Calculated properties

Calculations on Rh2GaSn [P4/mmm] with DFT (r2SCAN) yield a field gradient Vzz (Sn) of -11.0 ×10²¹ V/m² and a field gradient's asymmetry (Sn) of 0.00.